Relaxed structures from a DFT study of interstitial O near the interface of Al2SiO5 on GaN(0001)

They can include metastable forms and reference structures, such as a clean host or a free molecule. Learned potentials proposed many of the starting structures, and made any amorphous part.

A periodic cell (Al30Ga75H4N75O77Si15, charge +2), relaxed in r2SCAN:
276
Lattice="11.4785 0 0 -0.4415 11.47 0 0.5053 -0.5656 23.5528" pbc="T T T"
N 3.61 0.915 0.002
N 0.468 1.661 0.037
N 10.3 7.851 0.049
N 7.256 8.623 0.01
N 1.01 10.144 0.033
N 2.708 3.967 0.114
N 8.086 5.561 0.055
N 9.394 10.879 0.062
Ga 8.471 0.73 0.482
Ga 5.401 1.493 0.48
Ga 7.599 3.738 0.526
Ga 4.569 4.529 0.47
Ga 3.642 7.551 0.521
Ga 5.866 9.842 0.543
Ga 2.241 2.142 0.627
Ga 10.698 3.011 0.623
Ga 1.393 5.332 0.563
Ga 9.887 6.012 0.587
Ga 6.732 6.853 0.59
Ga 2.832 10.552 0.582
Ga 0.594 8.346 0.65
Ga 8.953 9.089 0.698
Ga -0.325 11.378 0.704
N 4.606 4.534 2.443
N 8.48 0.693 2.47
N 5.403 1.456 2.471
N 7.629 3.748 2.497
N 1.421 5.31 2.542
N 3.626 7.564 2.528
N 5.856 9.888 2.516
N 2.301 2.186 2.576
N 10.709 2.984 2.579
N 9.842 6.047 2.551
N 6.751 6.832 2.554
N 0.578 8.335 2.588
N 8.965 9.107 2.619
N 2.769 10.628 2.552
N -0.333 11.383 2.625
Ga 2.803 4.019 2.736
Ga 5.874 3.229 3.128
Ga 4.98 6.319 3.134
Ga 6.725 0.192 3.158
Ga 3.656 0.934 3.19
Ga 0.534 1.703 3.236
Ga 8.93 2.466 3.156
Ga 11.141 4.767 3.2
Ga 8.062 5.536 3.157
Ga 1.896 7.062 3.225
Ga 10.284 7.822 3.219
Ga 7.176 8.613 3.184
Ga 4.092 9.349 3.167
Ga 1.014 10.12 3.229
Ga 9.36 10.903 3.208
O 3.31 4.161 4.673
N 6.711 0.188 5.124
N 8.943 2.447 5.118
N 5.914 3.216 5.101
N 8.033 5.534 5.125
N 5.002 6.347 5.108
N 7.17 8.623 5.141
N 4.074 9.34 5.136
N 3.629 0.932 5.158
N 0.488 1.648 5.189
N 11.062 4.764 5.152
N 1.866 7.054 5.178
N 10.27 7.835 5.173
N 0.992 10.123 5.183
N 9.349 10.885 5.157
N 2.292 3.854 5.469
Ga 11.541 -0.133 5.842
Ga 8.475 0.684 5.793
Ga 5.395 1.458 5.787
Ga 10.68 2.965 5.802
Ga 7.669 3.73 5.768
Ga 4.843 4.603 5.823
Ga 9.773 6.063 5.785
Ga 6.755 6.855 5.771
Ga 3.645 7.564 5.804
Ga 0.552 8.359 5.834
Ga 8.93 9.106 5.8
Ga 5.828 9.874 5.788
Ga 2.765 10.594 5.827
Ga 2.229 1.988 5.93
Ga 1.232 5.4 5.896
N 8.49 0.683 7.741
N 5.37 1.459 7.729
N 10.69 2.971 7.748
N 7.596 3.732 7.717
N 4.496 4.506 7.697
N 9.816 6.039 7.725
N 6.696 6.797 7.716
N 3.635 7.554 7.744
N 5.82 9.864 7.74
N 11.553 -0.109 7.803
N 1.394 5.292 7.806
N 0.56 8.356 7.786
N 8.923 9.088 7.75
N 2.743 10.604 7.789
N 2.282 2.155 7.854
Ga 8.039 5.534 8.326
Ga 6.712 0.191 8.351
Ga 0.482 1.675 8.447
Ga 8.924 2.465 8.391
Ga 5.823 3.232 8.382
Ga 2.731 3.993 8.384
Ga 11.109 4.749 8.408
Ga 4.937 6.288 8.421
Ga 1.884 7.077 8.43
Ga 10.265 7.822 8.382
Ga 7.148 8.581 8.373
Ga 4.069 9.32 8.438
Ga 9.334 10.86 8.441
Ga 3.651 0.891 8.457
Ga 0.983 10.135 8.495
N 8.063 5.545 10.244
N 6.702 0.221 10.269
N 8.934 2.484 10.344
N 5.803 3.261 10.314
N 2.734 3.999 10.35
N 11.148 4.746 10.34
N 1.889 7.052 10.347
N 10.298 7.809 10.318
N 7.135 8.562 10.308
N 3.634 0.901 10.408
N 0.483 1.685 10.39
N 4.93 6.252 10.364
N 4.063 9.29 10.386
N 9.3 10.851 10.414
N 0.972 10.164 10.503
Ga 2.277 2.199 10.898
Ga 7.588 3.792 10.868
Ga 9.816 6.038 10.885
Ga 6.709 6.773 10.908
Ga 5.835 9.879 10.907
Ga 8.428 0.705 10.978
Ga 5.4 1.458 10.957
Ga 10.677 2.997 11.016
Ga 1.424 5.291 10.978
Ga 0.572 8.318 10.973
Ga 8.897 9.017 11.015
Ga 11.476 -0.076 11.078
Ga 4.488 4.501 11.059
Ga 3.635 7.519 11.135
Ga 2.809 10.577 11.145
H 9.008 8.668 12.5
O 6.028 10.35 12.609
O 7.565 3.828 12.711
O 9.782 5.677 12.722
O 6.831 6.405 12.688
O 8.348 1.077 12.84
O 5.452 1.813 12.806
O 2.225 2.092 12.755
O 0.961 8.174 12.773
O 11.084 0.364 12.92
O 11.087 3.152 12.904
O 4.152 4.156 12.917
O 1.178 5.447 12.871
O 3.568 7.062 12.903
O 3.318 10.405 12.9
Al 7.11 2.255 13.416
Al 0.61 1.775 13.53
Al 11.131 4.83 13.509
Al 8.18 5.426 13.529
Al 3.859 2.234 13.612
Al 2.145 6.654 13.804
Al 9.502 0.175 13.899
O 8.135 10.084 14.037
Si 6.444 10.077 14.107
Si 0.547 8.822 14.2
Al 6.338 7.043 14.296
O 1.326 10.21 14.444
Si 2.871 10.784 14.39
Si 4.273 4.76 14.452
O 10.485 8.88 14.479
O 3.454 0.884 14.643
O 8.114 7.03 14.631
O 5.922 8.651 14.629
O 8.765 4.469 14.89
O 5.558 5.589 14.852
Al 8.832 8.621 14.874
O 7.122 2.399 15.083
O 4.083 3.247 15.139
O 2.944 5.509 15.103
O 1.155 7.545 15.098
O 6.467 -0.272 15.158
O 0.78 1.74 15.203
O 11.2 5.245 15.281
O 9.735 0.755 15.475
O 3.551 10.275 15.852
Si 9.768 4.759 16.045
Al 0.096 6.76 16.446
O 8.632 9.208 16.452
Al 5.607 -0.366 16.65
Al 1.064 0.834 16.583
Si 6.678 2.445 16.573
O 5.309 1.533 16.847
Al 3.629 2.408 16.759
O 10.111 3.384 16.893
O 0.754 10.587 16.883
Al 9.501 1.386 17.016
O 1.773 3.516 16.987
Al 2.775 5.05 16.961
O 9.7 6.125 16.96
O 6.623 3.901 17.215
O 2.691 0.987 17.307
O 1.466 6.186 17.427
O 11.159 8.152 17.421
Al 2.654 10.648 17.399
O 7.78 1.615 17.524
Al 0.245 3.252 17.735
O 4.013 3.903 17.747
O 3.902 6.637 17.666
O 6.718 6.811 17.7
O 6.53 10.14 17.757
O 11.311 1.4 17.895
Si 8.141 9.709 17.851
Si 0.389 9.432 17.981
O 9.361 -0.272 18.242
Al 8.436 6.759 18.215
O 2.026 9.07 18.201
O 4.209 10.821 18.22
Al 2.422 7.343 18.425
Si 5.328 6.931 18.483
Al 5.569 4.094 18.572
O 8.423 8.457 18.861
Al 10.751 0.151 19.249
O 11.332 4.11 19.212
Al 5.442 10.081 19.214
O 11.245 10.199 19.225
O 8.816 5.323 19.265
O 4.973 8.313 19.283
Al 7.546 1.729 19.367
O 9.168 2.553 19.445
O 5.404 5.609 19.519
O 6.207 2.834 19.638
Si 9.748 4.103 19.661
O 7.084 0.09 19.956
O 2.113 6.961 20.035
O 10.689 0.907 20.898
O 5.363 10.029 21.084
O 1.778 -0.363 21.294
O 7.672 1.973 21.329
O 1.427 2.566 21.294
O 10.099 3.835 21.294
O 2.346 4.724 21.312
O 9.414 7.294 21.285
O 6.378 7.505 21.325
O 8.063 9.881 21.332
O 4.613 2.609 21.424
Al 5.687 5.892 21.388
O 0.25 8.658 21.441
O 2.942 9.032 21.362
Al 9.444 2.147 21.519
Si 6.247 2.922 21.477
Al 0.459 4.232 21.498
O 6.678 4.48 21.503
O 0.331 6.042 21.457
Si 2.422 6.356 21.484
O 4.071 6.669 21.508
Al 4.623 8.44 21.508
Si 6.767 10.814 21.466
Al 7.962 8.157 21.646
Al 0.837 0.987 21.73
Al 3.051 3.199 21.79
Si 10.898 7.324 21.842
Si 1.538 9.598 21.805
H 4.075 0.332 22.533
H 8.571 5.007 22.587
H 9.903 10.241 22.595
N 7.192 -0.337 23.247
N 9.481 1.935 23.418
N 6.346 2.683 23.391
N 2.328 6.54 23.359
N 11.691 4.172 23.471
N 5.496 5.744 23.53
N 4.646 8.742 23.486

A periodic cell (Al30Ga75H4N75O77Si15, charge +2), relaxed in r2SCAN:
276
Lattice="11.4785 0 0 -0.4415 11.47 0 0.5053 -0.5656 23.5528" pbc="T T T"
N 3.596 0.916 -0.001
N 0.452 1.667 0.036
N 10.275 7.855 0.043
N 7.232 8.616 0.025
N 0.989 10.154 0.027
N 2.681 3.974 0.115
N 8.055 5.561 0.065
N 9.375 10.879 0.068
Ga 8.454 0.73 0.489
Ga 5.386 1.494 0.485
Ga 7.574 3.738 0.537
Ga 4.539 4.528 0.516
Ga 1.357 5.352 0.51
Ga 3.626 7.547 0.512
Ga 5.846 9.842 0.545
Ga 2.229 2.145 0.623
Ga 10.68 3.018 0.617
Ga 9.857 6.015 0.574
Ga 6.694 6.844 0.604
Ga 0.568 8.357 0.635
Ga 2.815 10.552 0.573
Ga 8.93 9.089 0.703
Ga -0.343 11.387 0.704
N 8.47 0.696 2.475
N 5.396 1.447 2.473
N 7.598 3.744 2.508
N 4.526 4.505 2.518
N 1.354 5.368 2.466
N 9.802 6.057 2.544
N 3.607 7.56 2.523
N 5.842 9.884 2.519
N 2.756 10.622 2.543
N 2.296 2.186 2.573
N 10.697 2.994 2.577
N 6.705 6.817 2.571
N 0.546 8.36 2.573
N 8.938 9.112 2.624
N -0.347 11.4 2.628
Ga 2.703 4.045 2.723
Ga 5.841 3.221 3.147
Ga 6.719 0.186 3.16
Ga 3.653 0.922 3.182
Ga 0.532 1.72 3.236
Ga 8.916 2.471 3.158
Ga 11.111 4.787 3.175
Ga 8.03 5.534 3.16
Ga 4.935 6.292 3.159
Ga 1.865 7.093 3.195
Ga 10.261 7.829 3.211
Ga 7.151 8.601 3.189
Ga 4.079 9.342 3.161
Ga 0.999 10.136 3.221
Ga 9.349 10.906 3.211
O 2.332 4.382 4.68
N 6.736 0.167 5.127
N 8.964 2.453 5.121
N 5.917 3.186 5.114
N 11.068 4.788 5.139
N 8.019 5.526 5.129
N 4.941 6.271 5.129
N 7.158 8.593 5.147
N 4.084 9.313 5.133
N 3.674 0.853 5.15
N 0.559 1.704 5.193
N 1.84 7.136 5.159
N 10.257 7.84 5.168
N 0.989 10.151 5.177
N 9.367 10.891 5.162
N 3.096 3.65 5.474
Ga 11.556 -0.088 5.832
Ga 8.492 0.687 5.792
Ga 5.42 1.425 5.787
Ga 10.708 2.982 5.797
Ga 7.664 3.721 5.769
Ga 1.186 5.507 5.848
Ga 9.75 6.07 5.778
Ga 6.708 6.819 5.768
Ga 3.641 7.547 5.804
Ga 0.52 8.408 5.831
Ga 8.916 9.11 5.792
Ga 5.834 9.858 5.787
Ga 2.775 10.554 5.827
Ga 2.305 1.958 5.929
Ga 4.761 4.522 5.869
N 8.505 0.682 7.742
N 5.388 1.449 7.734
N 10.711 2.969 7.742
N 7.617 3.724 7.722
N 1.439 5.265 7.718
N 9.833 6.034 7.72
N 6.708 6.792 7.719
N 3.649 7.544 7.746
N 8.933 9.089 7.748
N 5.829 9.857 7.742
N 11.569 -0.104 7.797
N 4.551 4.504 7.786
N 0.568 8.352 7.782
N 2.755 10.592 7.79
N 2.31 2.147 7.854
Ga 8.053 5.527 8.324
Ga 6.73 0.181 8.352
Ga 0.507 1.677 8.44
Ga 8.948 2.463 8.388
Ga 5.858 3.213 8.405
Ga 2.768 3.982 8.383
Ga 11.143 4.747 8.383
Ga 4.959 6.29 8.442
Ga 1.897 7.06 8.412
Ga 10.271 7.821 8.375
Ga 7.159 8.575 8.368
Ga 4.078 9.31 8.441
Ga 9.351 10.861 8.433
Ga 3.672 0.878 8.461
Ga 0.994 10.133 8.492
N 8.078 5.541 10.244
N 6.719 0.215 10.272
N 8.955 2.483 10.343
N 5.825 3.248 10.336
N 11.173 4.748 10.317
N 1.899 7.042 10.331
N 10.31 7.805 10.313
N 7.152 8.56 10.308
N 3.65 0.895 10.412
N 0.501 1.683 10.385
N 2.746 3.998 10.35
N 4.945 6.254 10.384
N 4.075 9.284 10.388
N 9.316 10.851 10.409
N 0.984 10.162 10.498
Ga 2.293 2.196 10.897
Ga 7.609 3.789 10.875
Ga 9.834 6.031 10.875
Ga 6.727 6.772 10.915
Ga 5.848 9.874 10.907
Ga 8.445 0.706 10.976
Ga 5.416 1.446 10.969
Ga 10.699 2.999 11.005
Ga 1.439 5.288 10.981
Ga 0.586 8.314 10.962
Ga 8.912 9.02 11.007
Ga 11.49 -0.076 11.076
Ga 4.505 4.496 11.064
Ga 3.643 7.516 11.139
Ga 2.821 10.571 11.146
H 9.037 8.673 12.494
O 6.027 10.347 12.61
O 7.58 3.827 12.716
O 9.795 5.672 12.713
O 6.848 6.405 12.694
O 8.356 1.078 12.839
O 5.462 1.807 12.816
O 2.236 2.092 12.753
O 0.967 8.174 12.76
O 11.094 0.366 12.918
O 11.1 3.154 12.895
O 4.161 4.153 12.922
O 1.186 5.445 12.871
O 3.571 7.061 12.906
O 3.325 10.4 12.9
Al 7.121 2.255 13.422
Al 0.621 1.778 13.527
Al 11.139 4.828 13.512
Al 8.197 5.423 13.53
Al 3.867 2.232 13.616
Al 2.156 6.645 13.81
Al 9.513 0.179 13.899
O 8.145 10.084 14.02
Si 6.453 10.076 14.106
Si 0.554 8.818 14.189
Al 6.351 7.039 14.303
O 1.331 10.206 14.44
Si 2.875 10.781 14.389
Si 4.279 4.756 14.459
O 10.492 8.875 14.466
O 3.455 0.881 14.64
O 8.129 7.028 14.635
O 5.939 8.649 14.63
O 8.782 4.467 14.89
O 5.565 5.587 14.855
Al 8.841 8.623 14.869
O 7.129 2.407 15.088
O 4.088 3.243 15.144
O 2.949 5.504 15.109
O 1.162 7.543 15.088
O 6.479 -0.273 15.157
O 0.785 1.749 15.201
O 11.206 5.251 15.281
O 9.739 0.765 15.475
O 3.557 10.276 15.851
Si 9.777 4.765 16.052
Al 0.098 6.769 16.439
O 8.629 9.237 16.433
Al 5.615 -0.368 16.65
Al 1.072 0.861 16.593
Si 6.684 2.449 16.578
O 5.318 1.532 16.844
Al 3.651 2.409 16.766
O 10.114 3.4 16.915
O 0.76 10.61 16.88
Al 9.5 1.376 17.026
O 1.756 3.528 17.013
Al 2.77 5.052 16.974
O 9.701 6.134 16.961
O 6.623 3.903 17.224
O 2.701 1 17.31
O 1.46 6.196 17.425
O 11.157 8.174 17.389
Al 2.657 10.658 17.396
O 7.78 1.613 17.527
O 4.014 3.905 17.747
O 3.895 6.634 17.678
O 6.709 6.813 17.708
Al 11.715 3.263 17.771
Si 8.141 9.716 17.84
O 6.528 10.141 17.753
O 11.309 1.408 17.907
Si 0.389 9.447 17.966
O 9.363 -0.267 18.235
Al 8.428 6.76 18.215
O 2.024 9.08 18.189
O 4.211 10.826 18.217
Al 2.416 7.353 18.424
Si 5.321 6.927 18.5
Al 5.568 4.099 18.584
O 8.43 8.461 18.839
Al 5.44 10.084 19.214
O 11.24 10.201 19.214
Al 10.746 0.152 19.256
O 11.319 4.104 19.262
O 8.802 5.323 19.258
O 4.964 8.319 19.284
Al 7.53 1.726 19.373
O 9.149 2.55 19.448
O 5.397 5.608 19.533
O 6.19 2.827 19.642
Si 9.717 4.1 19.676
O 7.084 0.081 19.952
O 2.076 6.976 20.028
O 10.67 0.91 20.903
O 5.346 10.036 21.084
O 1.755 -0.358 21.285
O 7.648 1.963 21.339
O 1.411 2.571 21.284
O 10.051 3.836 21.307
O 2.322 4.735 21.303
O 9.385 7.301 21.281
O 6.356 7.505 21.333
O 8.045 9.873 21.34
O 4.595 2.621 21.428
Al 5.668 5.887 21.436
O 0.29 6.043 21.442
O 0.227 8.664 21.441
O 2.924 9.042 21.357
Al 9.418 2.144 21.533
Si 6.229 2.926 21.491
Al 0.427 4.237 21.458
O 6.676 4.478 21.503
Si 2.409 6.369 21.469
O 4.05 6.678 21.489
Al 4.608 8.443 21.498
Si 6.753 10.814 21.471
Al 0.822 0.995 21.73
Al 7.934 8.152 21.666
Al 3.032 3.211 21.788
Si 10.871 7.328 21.834
Si 1.517 9.604 21.798
H 4.066 0.336 22.53
H 8.525 5.002 22.596
H 9.884 10.24 22.601
N 7.176 -0.338 23.251
N 2.305 6.559 23.336
N 9.458 1.935 23.428
N 6.319 2.688 23.406
N 11.656 4.174 23.446
N 5.47 5.733 23.519
N 4.628 8.741 23.483

A periodic cell (Al30Ga75H4N75O77Si15), relaxed in r2SCAN:
276
Lattice="11.4785 0 0 -0.4415 11.47 0 0.5053 -0.5656 23.5528" pbc="T T T"
N 3.596 0.945 0.024
N 8.105 5.558 0.042
N 7.257 8.642 0.003
N 1.005 10.151 0.025
N 0.481 1.681 0.057
N 2.714 3.983 0.089
N 10.293 7.86 0.05
N 9.395 10.894 0.063
Ga 8.468 0.741 0.492
Ga 5.392 1.512 0.497
Ga 7.584 3.75 0.545
Ga 3.638 7.565 0.505
Ga 5.858 9.847 0.545
Ga 4.522 4.538 0.587
Ga 1.436 5.31 0.643
Ga 9.896 6.019 0.607
Ga 6.742 6.853 0.556
Ga 0.594 8.348 0.649
Ga 2.826 10.575 0.58
Ga 2.255 2.212 0.693
Ga 10.698 3.017 0.65
Ga 8.951 9.102 0.702
Ga -0.318 11.394 0.709
N 8.476 0.703 2.475
N 5.398 1.464 2.481
N 7.605 3.755 2.516
N 6.805 6.845 2.495
N 3.599 7.605 2.486
N 5.853 9.891 2.515
N 2.754 10.643 2.541
N 2.299 2.212 2.614
N 10.696 2.992 2.596
N 4.532 4.547 2.572
N 1.448 5.305 2.597
N 9.849 6.048 2.564
N 0.567 8.348 2.58
N 8.968 9.122 2.617
N -0.339 11.392 2.624
Ga 5.006 6.388 3.024
Ga 6.72 0.197 3.159
Ga 3.641 0.941 3.197
Ga 0.533 1.71 3.247
Ga 8.915 2.48 3.174
Ga 5.837 3.251 3.161
Ga 2.772 4.014 3.232
Ga 11.16 4.777 3.22
Ga 8.064 5.541 3.165
Ga 1.894 7.079 3.233
Ga 10.282 7.83 3.222
Ga 7.181 8.614 3.183
Ga 4.077 9.369 3.166
Ga 1.006 10.128 3.231
Ga 9.359 10.913 3.215
N 5.144 6.8 4.912
N 6.732 0.167 5.123
N 8.916 2.467 5.134
N 5.847 3.176 5.129
N 8.068 5.513 5.132
N 7.196 8.632 5.139
N 4.043 9.453 5.129
N 3.616 0.942 5.162
N 0.48 1.659 5.192
N 2.627 3.847 5.181
N 11.155 4.761 5.167
O 4.125 5.778 5.217
N 1.826 7.105 5.177
N 10.252 7.833 5.173
N 0.969 10.133 5.184
N 9.355 10.896 5.162
Ga 11.543 -0.106 5.836
Ga 8.482 0.691 5.793
Ga 5.399 1.39 5.782
Ga 2.225 2.122 5.838
Ga 10.68 2.981 5.788
Ga 7.596 3.735 5.776
Ga 1.46 5.277 5.792
Ga 9.836 6.033 5.774
Ga 6.819 6.843 5.782
Ga 3.588 7.688 5.788
Ga 0.527 8.357 5.826
Ga 8.934 9.118 5.794
Ga 5.828 9.855 5.772
Ga 2.726 10.65 5.827
Ga 4.395 4.132 5.901
N 8.492 0.673 7.747
N 5.375 1.43 7.734
N 10.693 2.965 7.744
N 7.595 3.714 7.731
N 1.441 5.261 7.747
N 9.829 6.026 7.722
N 6.706 6.769 7.716
N 3.647 7.553 7.722
N 5.822 9.847 7.735
N 11.551 -0.116 7.806
N 2.283 2.165 7.809
N 4.493 4.426 7.792
N 0.559 8.348 7.786
N 8.923 9.079 7.752
N 2.735 10.6 7.796
Ga 6.715 0.169 8.348
Ga 8.054 5.511 8.317
Ga 3.633 0.899 8.432
Ga 0.501 1.673 8.416
Ga 8.935 2.457 8.381
Ga 5.838 3.197 8.409
Ga 2.719 3.969 8.429
Ga 11.152 4.749 8.359
Ga 4.932 6.244 8.362
Ga 1.887 7.046 8.383
Ga 10.268 7.812 8.37
Ga 7.147 8.562 8.362
Ga 4.067 9.314 8.427
Ga 9.337 10.849 8.438
Ga 0.979 10.124 8.484
N 8.069 5.528 10.242
N 6.705 0.204 10.272
N 8.943 2.472 10.343
N 5.817 3.233 10.343
N 11.161 4.74 10.314
N 4.929 6.232 10.335
N 1.891 7.038 10.32
N 10.3 7.798 10.31
N 7.135 8.546 10.3
N 3.633 0.894 10.402
N 0.489 1.672 10.378
N 2.725 3.981 10.387
N 4.064 9.279 10.38
N 9.299 10.836 10.419
N 0.971 10.154 10.503
Ga 2.276 2.18 10.905
Ga 7.599 3.776 10.868
Ga 9.825 6.025 10.86
Ga 6.704 6.755 10.883
Ga 5.838 9.86 10.899
Ga 8.43 0.695 10.972
Ga 5.399 1.435 10.963
Ga 10.691 2.992 10.989
Ga 4.494 4.486 11.047
Ga 1.424 5.287 10.97
Ga 0.578 8.304 10.95
Ga 8.897 8.996 11.016
Ga 11.475 -0.085 11.067
Ga 3.637 7.498 11.104
Ga 2.81 10.567 11.129
H 8.991 8.628 12.495
O 6.011 10.335 12.605
O 7.566 3.823 12.714
O 9.784 5.668 12.708
O 6.825 6.399 12.674
O 8.337 1.075 12.84
O 5.447 1.798 12.818
O 2.221 2.079 12.765
O 0.962 8.164 12.763
O 11.076 0.361 12.919
O 11.089 3.149 12.895
O 4.156 4.148 12.92
O 1.177 5.445 12.87
O 3.568 7.055 12.885
O 3.307 10.41 12.894
Al 7.103 2.253 13.42
Al 0.602 1.77 13.528
Al 11.13 4.826 13.498
Al 8.179 5.427 13.51
Al 3.856 2.23 13.616
Al 2.147 6.654 13.79
Al 9.493 0.175 13.895
O 8.128 10.085 14.024
Si 6.44 10.073 14.099
Si 0.545 8.813 14.188
Al 6.336 7.041 14.278
Si 4.272 4.757 14.45
O 1.322 10.202 14.439
Si 2.866 10.782 14.384
O 10.485 8.873 14.473
O 3.449 0.88 14.649
O 8.112 7.033 14.616
O 5.924 8.647 14.629
O 5.557 5.591 14.847
O 8.748 4.48 14.883
Al 8.826 8.626 14.857
O 7.109 2.405 15.089
O 4.079 3.246 15.144
O 2.947 5.514 15.101
O 1.153 7.539 15.09
O 6.46 -0.277 15.152
O 0.773 1.732 15.202
O 11.191 5.243 15.274
O 9.717 0.75 15.473
O 3.545 10.269 15.848
Si 9.757 4.757 16.035
Al 0.095 6.754 16.442
O 8.629 9.223 16.432
Al 5.606 -0.362 16.647
Al 1.059 0.823 16.579
Si 6.667 2.45 16.581
O 5.3 1.533 16.844
Al 3.615 2.415 16.766
O 10.102 3.364 16.852
O 0.755 10.577 16.875
Al 9.489 1.381 17.013
O 1.782 3.515 16.967
Al 2.784 5.057 16.968
O 9.692 6.117 16.959
O 6.606 3.907 17.22
O 2.684 0.982 17.308
O 1.465 6.187 17.424
O 11.155 8.149 17.412
Al 2.653 10.641 17.396
O 7.772 1.619 17.528
Al 0.239 3.245 17.692
O 3.894 6.629 17.687
O 6.712 6.799 17.729
O 4.009 3.903 17.756
Si 8.144 9.712 17.838
O 6.532 10.145 17.753
O 11.309 1.396 17.885
Si 0.385 9.428 17.977
O 9.364 -0.27 18.235
Al 8.431 6.747 18.233
O 2.021 9.065 18.199
O 4.208 10.819 18.213
Al 2.414 7.336 18.448
Si 5.322 6.919 18.519
Al 5.565 4.101 18.596
O 8.432 8.457 18.839
O 11.318 4.12 19.138
Al 5.445 10.086 19.214
O 11.236 10.201 19.212
Al 10.747 0.159 19.257
O 8.825 5.319 19.275
O 4.966 8.324 19.274
Al 7.542 1.747 19.383
O 9.17 2.554 19.439
O 5.383 5.605 19.548
O 6.203 2.836 19.638
Si 9.769 4.1 19.655
O 7.086 0.103 19.954
O 2.075 6.967 20.051
O 10.688 0.913 20.906
O 5.362 10.041 21.074
O 1.748 -0.359 21.288
O 7.673 1.988 21.342
O 1.428 2.579 21.306
O 10.139 3.818 21.282
O 2.344 4.734 21.306
O 9.402 7.32 21.278
O 6.37 7.511 21.325
O 2.938 9.064 21.34
O 8.055 9.892 21.319
O 4.619 2.611 21.418
O 0.248 8.653 21.438
Al 9.445 2.152 21.539
Si 6.247 2.946 21.515
O 6.701 4.49 21.497
Al 5.681 5.891 21.495
O 0.283 6.025 21.46
Si 2.432 6.362 21.493
O 4.063 6.697 21.5
Al 4.617 8.456 21.508
Si 6.763 10.829 21.469
Al 0.476 4.24 21.579
Al 7.947 8.17 21.654
Al 0.84 1.004 21.756
Al 3.063 3.214 21.796
Si 10.884 7.324 21.846
Si 1.53 9.605 21.802
H 4.055 0.387 22.556
H 8.599 4.983 22.575
H 9.902 10.256 22.596
N 7.187 -0.321 23.246
N 9.478 1.949 23.432
N 6.325 2.71 23.421
N 2.319 6.535 23.359
N 11.713 4.181 23.517
N 5.491 5.74 23.527
N 4.639 8.764 23.471
